Computed values

Task: estimate the r²SCAN ΔSCF result for a Zn atom (neighbours O at 1.98, 1.98, 2.04, 2.08 and 2.43 Å; nearest metal Zn at 2.90 Å) in amorphous oxide with a metal composition of In:Ga:Zn = 5:1:6 (pristine, quenched model 4) (remark: not checked against measurements; a learned potential made the glass).
Answer: core-level Zn 2p binding-energy shift (relative to its element's mean in the defect-free film) 0.07 eV

Q: What does DD-PBE0 on HSE06 geometries give for the germanium-vacancy pair (Ge_Al–Vac_Al) in α-Al₂O₃ (space group R3̄c, No. 167) (charge 0, spin 1, about C1 symmetry, nucleus: Al with 6 O at 1.82 to 1.99 Å, 1.94 Å from the atom with the most spin) (remark: the ground state is unsure)?
A: The quadrupole coupling eQVzz/h of ²⁷Al is 3.39 MHz and the net spin on the atom (in its Voronoi cell) is -0.007 electrons.